DFT results

- α-cristobalite SiO2(101) with 4.9 single silanols per nm², band of the bend of OH bonded to Si (mixed with the Si-O stretch of OH bonded to Si; motion of the slab's own bonds; one mode per cell) at the reacting site before the step O-SiMe3* + ZrCp(NMe2)3 → O-Zr(C5H5)(NMe2)2* + SiMe3(NMe2) (earlier: SiMe3(NMe2) binds at O-H and loses NMe2 as HNMe2), 1.6 nm² cell: DFT (PBEsol) (remark: not checked against measurements) integrated IR absorption intensity per cell, polarised along the surface normal 5.2 km/mol
- the product complex of the gas-phase ligand exchange MoH2Cl2 + AlH3 → MoH3Cl + AlH2Cl, triplet: ωB97X-D3(BJ) H-Al Mayer bond order (extra bond between the reactants) 0.43, Hirshfeld partial charge summed over the first reactant's atoms -0.12 e, N$_α$ − N$_β$ on the first reactant fragment 1.92
- Ga$_2$O$_3$ (amorphous), O atom (neighbours Ga at 1.83 Å (which has 4 O), Ga at 1.87 Å (4 O), Ga at 1.91 Å (5 O); 3.2 Å from the defect) at an O vacancy (charge +2; the missing O was bonded to 3 Ga; nearest metals Ga at 1.8 Å, Ga at 2.1 Å, Ga at 2.4 Å, Ga at 2.8 Å and Ga at 3.3 Å): LAK ΔSCF on r2SCAN geometries (remark: not checked against measurements; a learned potential made the glass; the structure isn't a minimum in HSE06; includes a lasting rearrangement of the glass; without the cell's charged background, about 0.2 eV higher per unit of positive charge) O 1s core-level shift (CLS) from the mean O binding energy in the pristine film 0.64 eV
- Rh(C2H4) adsorbed on Al/Rh-terminated RhAl(110) precovered with 4.0 Al(CH3) per nm², 1.01 nm² cell: optB88-vdW//rev-vdW-DF2 (remark: the same calculation in rev-vdW-DF2 missed its lab check on clean surfaces) formation energy w.r.t. Rh(s) + CH$_4$(g) + H$_2$(g) 0.64 eV, change in adsorbate binding energy from the clean surface (positive = weakened, negative = strengthened) -1.25 eV
- the reaction Ru(CO)4* → Ru(CO)3* + CO* on Ru(0001) precovered with 9.8 H per nm², 1.02 nm² cell: harmonic transition-state theory on optB88-vdW//rev-vdW-DF2 (remark: the same calculation in rev-vdW-DF2 missed its lab check on clean surfaces' barriers; a ligand is bound by another atom than usual; it may split as it lands; may be too fast, as any rise to the separated fragments isn't counted) log10 of the forward rate constant in s⁻¹ at 200 °C 11.7, log10 of the forward rate constant in s⁻¹ at 300 °C 12.0, log10 of the forward rate constant in s⁻¹ at 400 °C 12.2
- O_i close to the Si(001)–Si$_2$N$_2$O boundary, d = 2.6 Å from interface 2 into the a-Si$_2$N$_2$O, q = 0: bonded to 3 Si, q = -2: bonded to 3 Si, Fermi level at the valence-band maximum of Si, relative to O$_2$ molecules: HSE06 hybrid DFT (remark: one site in one model; not checked against measurements) defect formation energy E$_f$ for q = 0 -2.84 eV, defect formation energy E$_f$ for q = -2 0.77 eV
- bimolecular gas-phase exchange Hf(C$_2$H$_5$)Cl$_3$ + Zn(C$_2$H$_5$)$_2$ → Hf(C$_2$H$_5$)$_2$Cl$_2$ + Zn(C$_2$H$_5$)Cl: transition-state theory with Eckart tunneling on PBE0-D3(BJ)//ωB97X-D3(BJ) (remark: not checked against measurements; a lower saddle may exist; part of the path wasn't followed, so the barrier may be higher; overstated, as the saddle lies below the reactants) log10 of the high-pressure-limit rate constant (cm³ molecule⁻¹ s⁻¹) at 100 °C -16.6, log10 of the high-pressure-limit rate constant (cm³ molecule⁻¹ s⁻¹) at 200 °C -16.5, log10 of the high-pressure-limit rate constant (cm³ molecule⁻¹ s⁻¹) at 300 °C -16.4, log10 of the high-pressure-limit rate constant (cm³ molecule⁻¹ s⁻¹) at 400 °C -16.3
- Si (Fd$\bar{3}$m, #227), substitutional Rh on the Si site at a perfect screw dislocation, Burgers vector 1/2⟨110⟩, line along ⟨110⟩, core structure: glide set, reconstructed with a double period, one defect per 15.4 Å of line: HSE06 on r2SCAN geometries (remark: not checked against measurements) thermodynamically stable defect charge state at the core, midgap Fermi level -1 e, stable q (bulk site, E$_F$ − E$_V$ = E$_g$/2) 1 e, charge transition level ε(+1/0) in the bulk, relative to the VBM 0.59 eV, charge transition level ε(0/-1) in the bulk, relative to the VBM 0.88 eV
- TiSi2 (Fddd), free-standing 3.09 nm thick (010) film, with a the shortest axis and c the longest, 45 atomic layers, both faces Si-terminated and cut 0.72 Å above the next Ti layer, 300 K, current along [100], by projection on atomic spheres: r2SCAN meta-GGA proportion of the total ballistic conductance G$_{bal}$ in atomic plane 19 from the top (a plane of silicon) 0.5 %, proportion of the total ballistic conductance G$_{bal}$ in atomic plane 20 from the top (a plane of titanium) 5.0 %, proportion of the total ballistic conductance G$_{bal}$ in atomic plane 21 from the top (a plane of silicon) 0.6 %, proportion of the total ballistic conductance G$_{bal}$ in atomic plane 22 from the top (a plane of silicon) 0.6 %, proportion of the total ballistic conductance G$_{bal}$ in atomic plane 23 from the top (a plane of titanium) 4.9 %, proportion of the total ballistic conductance G$_{bal}$ in atomic plane 24 from the top (a plane of silicon) 0.5 %
- N on O's site in amorphous In-Ga oxide (In:Ga = 1:5), mean over sites, Fermi level at the conduction band minimum, against ½N2 and ½O2: r2SCAN meta-GGA (remark: a learned potential made the glass; not checked against measurements, and a related check on crystals missed) E^f (q = +1) 5.68 eV, E^f (q = -1) 3.69 eV
- one Se atom on free-standing monolayer h-BN, four-atom hole around one B (that B and its three neighbours removed): HSE06-D3(BJ) on r2SCAN+rVV10 geometries (remark: r2SCAN+rVV10 missed the one such barrier measured; bonds of the sheet break open; partly strain, at r2SCAN+rVV10's lattice constant) transition-state energy for permeation relative to the free atom -3.57 eV, penetration TS energy referenced to an adatom on the defect-free sheet -3.09 eV
- Fe_i (intralayer) in free-standing monolayer 1T-PtSe$_2$: rev-vdW-DF2 (remark: such values missed their lab check) (+/0) CTL above the VBM 0.27 eV, donor ionization energy (+/0) 1.03 eV, ε(+1/0) − E$_{vac}$ -5.59 eV, acceptor ionization energy (0/-) 1.14 eV, (0/-) CTL below the CBM 0.16 eV, ε(0/-1) − E$_{vac}$ -4.72 eV
- post-reaction complex of the ligand exchange MoH(O)$_2$F + SiH$_4$ → MoH$_2$(O)$_2$ + SiH$_3$F in the gas phase, singlet state: r2SCAN-D4//ωB97X-D3(BJ) (remark: not checked against measurements) enthalpy minus the summed enthalpies of the isolated reactants, all at 298 K 7.5 kJ mol⁻¹
- TiN(001)/m-HfO$_2$(010)/TiN(001) stack with 7.5 extra O atoms per nm², N atom (bonded to 1 N at 1.40 Å and 3 Ti at 2.00 to 2.08 Å; bonded to the added N; in the electrode's outer plane) at interstitial N (in the electrode's outer plane) in a stack: LAK ΔSCF on r2SCAN geometries (remark: atoms' shifts narrowly missed their lab check; one small model of the interface; includes a wider rearrangement of the stack) N 1s core-level shift relative to the same atom in the defect-free structure 1.20 eV
- elementary step hfac* + NH$_3$* → H(hfac)* + NH$_2$* over Ir(100), Hhfac: hexafluoroacetylacetone (enol), hfac: hexafluoroacetylacetonate: harmonic transition-state theory on rev-vdW-DF2 (remark: this method missed its lab check on barriers) log10 k$_b$ (s⁻¹ per site, unit coverages) at 300 °C 4.1
- amorphous Ga-Zn oxide (Ga:Zn = 2:1), O atom (bonded to 2 Ga and 2 Zn; 3.76 Å from the defect) at an O vacancy (charge +2; the missing O was bonded to 3 Ga; nearest metals Ga at 1.7 Å, Ga at 1.9 Å, Ga at 2.5 Å, Ga at 3.3 Å and Zn at 3.3 Å): LAK on r2SCAN geometries (remark: such values missed their lab check; a learned potential made the glass; includes a lasting rearrangement of the glass) ¹⁷O quadrupolar coupling constant C_Q -3.37 MHz